Calculated properties

gas-phase dissociation RuCpMe(CO)2⁺ → RuCpMe(CO)⁺ + CO; ωB97M-V//ωB97X-D3(BJ) (remark: not checked against measurements); energy change on dissociation at 0 K 1.46 eV
dissociation of SeOF⁻ into SeF and O⁻ in the gas phase; ωB97M-V//ωB97X-D3(BJ) (remark: not checked against measurements); energy change on dissociation at 0 K 4.54 eV
unimolecular dissociation pathway SnCl(NH2)2⁻ → NH2⁻ + SnCl(NH2) in vacuum; ωB97M-V//ωB97X-D3(BJ) (remark: not checked against measurements); energy change on dissociation at 0 K 3.29 eV
gas-phase dissociation SiF3(NiPr2)⁺ → SiF3 + NiPr2⁺ (rearranged); ωB97M-V//ωB97X-D3(BJ) (remark: not checked against measurements); energy change on dissociation at 0 K 1.19 eV
loss of neutral CO from Fe(CO)2(NO)⁻ to form Fe(CO)(NO)⁻ in the gas phase; ωB97M-V//ωB97X-D3(BJ) (remark: not checked against measurements; a ground state's spin is unsure; spin-contaminated); energy change on dissociation at 0 K 1.53 eV
YCl2⁺ + SH dissociation channel of isolated YCl2(SH)⁺; ωB97M-V//ωB97X-D3(BJ) (remark: not checked against measurements); energy change on dissociation at 0 K 1.24 eV
the gas-phase dissociation SbH2(SMe)⁻ → SbH2 + SMe⁻; ωB97M-V//ωB97X-D3(BJ) (remark: not checked against measurements); energy change on dissociation at 0 K 0.82 eV
the gas-phase dissociation SnH(OH)3⁻ → SnH(OH)2 + OH⁻; ωB97M-V//ωB97X-D3(BJ) (remark: not checked against measurements); energy change on dissociation at 0 K 2.78 eV
gas-phase dissociation Ru(allyl)Br(CO)2⁺ → RuBr(CO)2 + allyl⁺; ωB97M-V//ωB97X-D3(BJ) (remark: not checked against measurements); energy change on dissociation at 0 K 2.26 eV
the gas-phase dissociation GeMe2Et⁺ → GeMe2 + C2H5⁺; ωB97M-V//ωB97X-D3(BJ) (remark: not checked against measurements; a structure keeps a stray imaginary mode); energy change on dissociation at 0 K 3.67 eV
reaction CH3CF2⁺(g) → CH3CF(g) + F⁺(g), parent molecule: 1,1-difluoroethyl radical; ωB97M-V//ωB97X-D3(BJ) (remark: not checked against measurements); energy change on dissociation at 0 K 14.39 eV
gas-phase dissociation Ir(hfac)(CO)⁻ → Ir(CO) + hfac⁻, hfac: hexafluoroacetylacetonato; ωB97M-V//ωB97X-D3(BJ) (remark: not checked against measurements); energy change on dissociation at 0 K 2.10 eV
the gas-phase dissociation CoCp(NH3)⁺ → Co(NH3)⁺ + Cp; ωB97M-V//ωB97X-D3(BJ) (remark: not checked against measurements; an electronic state is unsure); energy change on dissociation at 0 K 3.54 eV
gas-phase dissociation GaMe(OMe)2⁻ → GaMe(OMe) + OCH3⁻; ωB97M-V//ωB97X-D3(BJ) (remark: not checked against measurements); energy change on dissociation at 0 K 2.62 eV
gas-phase reaction SOBr⁻ → SBr⁻ + O; ωB97M-V//ωB97X-D3(BJ) (remark: not checked against measurements; a ground state's spin is unsure); energy change on dissociation at 0 K 4.15 eV
gas-phase dissociation AlMe(OSiMe3)⁻ → Al(OSiMe3) + CH3⁻; ωB97M-V//ωB97X-D3(BJ) (remark: not checked against measurements); energy change on dissociation at 0 K 2.41 eV
gas-phase dissociation Ti(OtBu)⁻ → Ti⁻ + OtBu; ωB97M-V//ωB97X-D3(BJ) (remark: not checked against measurements; unsure, as CCSD(T) disagrees); energy change on dissociation at 0 K 4.66 eV
gas-phase dissociation RhCp(CO)(PF3)⁻ → RhCp(CO) + PF3⁻; ωB97M-V//ωB97X-D3(BJ) (remark: not checked against measurements; a ground state's spin is unsure); energy change on dissociation at 0 K 3.35 eV
dissociation of AlH(CF3)⁻ into Al(CF3) and H⁻ in the gas phase; ωB97M-V//ωB97X-D3(BJ) (remark: not checked against measurements); energy change on dissociation at 0 K 2.87 eV
fragmentation of gaseous GaF2Br⁺ to GaF2⁺ and a neutral Br atom; ωB97M-V//ωB97X-D3(BJ) (remark: not checked against measurements); energy change on dissociation at 0 K 1.41 eV
gas-phase dissociation GeMe(OMe)3⁻ → GeMe(OMe)2 + OCH3⁻; ωB97M-V//ωB97X-D3(BJ) (remark: not checked against measurements; the ion is at best metastable); energy change on dissociation at 0 K 2.05 eV
gas-phase dissociation LaH(OMe)2⁺ (rearranged) → LaH(OMe)⁺ + OCH3; ωB97M-V//ωB97X-D3(BJ) (remark: not checked against measurements); energy change on dissociation at 0 K 2.92 eV
loss of neutral SiCl3 from Hf(SiCl3)Cl3⁻ to form HfCl3⁻ in the gas phase; ωB97M-V//ωB97X-D3(BJ) (remark: not checked against measurements); energy change on dissociation at 0 K 3.48 eV
dissociation of Rh(NH2)⁻ into Rh⁻ and NH2 in the gas phase; ωB97M-V//ωB97X-D3(BJ) (remark: not checked against measurements; spin-contaminated; an atom's spin-orbit lowering may be too small); energy change on dissociation at 0 K 2.41 eV